Simulation summary

Ag2In2TeSe3 [C2]
functional: HSE06
computed least direct gap: 0.91 eV
computed band gap with spin-orbit coupling: 0.80 eV

hexagonal GdCu₅
functional: r2SCAN
net moment: 1.24 μB/atom

AsSe2 [C2]
functional: HSE06
computed band gap: 1.20 eV

Ta₁₂Al₈C₃P [R32, rhombohedral], without spin polarization
functional: r2SCAN
computed band gap: 0.00 eV